tetragonal Rh2ZnMgN2 (space group P4/mmm, #123) | PET-OMAD-S (machine-learned potential) (remark: without LO-TO splitting) | maximum zone-center phonon frequency (no LO-TO splitting): 677 cm-1
MgPd3Pt2 (space group P-3m1) | PET-OMat-S (machine-learned potential) (remark: without LO-TO splitting) | maximum zone-center phonon frequency (no LO-TO splitting): 255 cm-1